Simulation summary

1. tetragonal Ba3O8Pb5 (I4mm, No. 107): SevenNet-0+D3(BJ) (machine-learned potential) (remark: doubtful: the cell and its end members may not have kept one structure) mixing energy relative to PbO and BaO in the P4/nmm structure -14.00 meV/atom